First-principles data

Cs2BaPaSe4 (space group P2/m) by r²SCAN+rVV10 => Pa-site μ<sub>spin</sub> magnitude (incl. SOC) 0.90 Bohr magnetons